DFT results

Formula  Symmetry  System  Functional  Result  measured
LiMgGaAlPbBi  P-1, triclinic  -  r2SCAN  density 6.11 g/cm³; energy above competing phases 74 meV/atom; cohesive energy 2.67 eV/atom; states at Fermi level 0.20 per eV per atom  -
Fe5O8  P43212  -  r2SCAN+U  density 4.66 g/cm³; energy above competing phases 73 meV/atom  -
Rh2Pt3Zn3  Pmmm, orthorhombic  -  r2SCAN  density 14.42 g/cm³; energy above competing phases 98 meV/atom; cohesive energy 4.42 eV/atom; states at Fermi level 0.59 per eV per atom  -
FeWO3F3  R3, rhombohedral  -  r2SCAN+U+rVV10  density 5.64 g/cm³; energy above competing phases 21 meV/atom  -
hexagonal VB2  -  -  r2SCAN  density 5.18 g/cm³; energy above competing phases -61 meV/atom; cohesive energy 6.46 eV/atom; states at Fermi level 0.39 per eV per atom  density = 5.05 g/cm³, cohesive energy = 438.2 kcal/mol (derived from formation enthalpy at 298 K)
LaCr3  P21/m, monoclinic  -  r2SCAN  density 6.10 g/cm³; energy above competing phases 101 meV/atom; cohesive energy 3.50 eV/atom; states at Fermi level 0.40 per eV per atom  -
CoBi3  R32  -  r2SCAN+rVV10  density 9.91 g/cm³; energy above competing phases 121 meV/atom; cohesive energy 3.04 eV/atom; states at Fermi level 0.44 per eV per atom  -
LaFeF6  C2/m  -  r2SCAN+U  density 4.67 g/cm³  -
ordered In0.5Al0.5Bi  P-4m2, tetragonal  -  r2SCAN+rVV10  density 6.69 g/cm³; energy above competing phases 20 meV/atom; cohesive energy 2.87 eV/atom; states at Fermi level 0.00 per eV per atom  -
WMo2N6  P-62m, hexagonal  -  r2SCAN  density 8.95 g/cm³; energy above competing phases 62 meV/atom; cohesive energy 5.72 eV/atom  -
Al2SnSi2  P63/mmc, hexagonal  -  r2SCAN  density 3.21 g/cm³; energy above competing phases 228 meV/atom; cohesive energy 3.73 eV/atom; states at Fermi level 0.19 per eV per atom  -
La2YGaO6  Cmc21, orthorhombic  -  r2SCAN  density 5.91 g/cm³; cohesive energy 6.55 eV/atom  -
AlPON2  Cc, monoclinic  -  r2SCAN  density 2.77 g/cm³; cohesive energy 5.50 eV/atom  -
Sc3Ti5Ni8  Pm-3m, cubic  -  r2SCAN  density 6.16 g/cm³; energy above competing phases 78 meV/atom; cohesive energy 4.90 eV/atom; states at Fermi level 1.07 per eV per atom  -
HfSnMoTe6  P3, trigonal  -  r2SCAN+rVV10  density 7.09 g/cm³; energy above competing phases 33 meV/atom; cohesive energy 3.93 eV/atom; states at Fermi level 0.14 per eV per atom  -
NaCu3Zn2Ru2O12  Pn-3  -  r2SCAN+U  density 6.07 g/cm³; energy above competing phases 25 meV/atom  -
Al2IrO6  P-31c, trigonal  -  r2SCAN  density 6.72 g/cm³; energy above competing phases 123 meV/atom; cohesive energy 5.53 eV/atom  -
MnIr3O8  Immm, orthorhombic  -  r2SCAN  density 10.21 g/cm³; cohesive energy 5.14 eV/atom; states at Fermi level 0.353 per eV per atom  -
LaCoSn  P63/mmc, hexagonal  -  r2SCAN  density 7.04 g/cm³; energy above competing phases 217 meV/atom; cohesive energy 4.37 eV/atom; states at Fermi level 0.39 per eV per atom  -
PdGa2Te4  C2/m, monoclinic  spin-unpolarized  r2SCAN+rVV10  density 6.25 g/cm³; cohesive energy 3.31 eV/atom; states at Fermi level 0.165 per eV per atom  -
Er2Al3N5  Pca21, orthorhombic  -  r2SCAN  density 6.63 g/cm³; energy above competing phases 64 meV/atom  -
MnPoO3  R-3, rhombohedral  -  r2SCAN+U  density 7.01 g/cm³; energy above competing phases 126 meV/atom  -
RhTiS3  P21/c  -  r2SCAN+rVV10  density 4.98 g/cm³; energy above competing phases 97 meV/atom; cohesive energy 5.06 eV/atom; states at Fermi level 0.36 per eV per atom  -
SrCo2GeO6  P21/c, monoclinic  -  r2SCAN+U  density 5.04 g/cm³; energy above competing phases 73 meV/atom  -
Ca3LaAs3  P213, cubic  -  r2SCAN  density 4.34 g/cm³; energy above competing phases -5 meV/atom; cohesive energy 4.20 eV/atom  -
Sr2IrO5  Pnma, orthorhombic  -  r2SCAN  density 6.87 g/cm³; energy above competing phases 2 meV/atom; cohesive energy 5.18 eV/atom  -
V2SiSe5  P1, triclinic  -  r2SCAN+rVV10  density 4.67 g/cm³; energy above competing phases 45 meV/atom; cohesive energy 4.30 eV/atom; states at Fermi level 0.19 per eV per atom  -
Ca3RuO5  P4/mbm, tetragonal  -  r2SCAN  density 4.30 g/cm³; energy above competing phases 53 meV/atom; cohesive energy 5.50 eV/atom; states at Fermi level 0.11 per eV per atom  -
P3O7  Pnma  -  r2SCAN+rVV10  density 2.83 g/cm³; energy above competing phases 29 meV/atom; cohesive energy 5.15 eV/atom  -
FeInHf2O6  P21/c, monoclinic  -  r2SCAN+U  density 8.00 g/cm³; energy above competing phases 124 meV/atom  -
Sr2Sc2O5  Immm, orthorhombic  -  r2SCAN  density 4.71 g/cm³; cohesive energy 6.22 eV/atom  -
Mg2Ga2Tc2O9  P-3c1, trigonal  -  r2SCAN  density 5.69 g/cm³; cohesive energy 5.27 eV/atom  -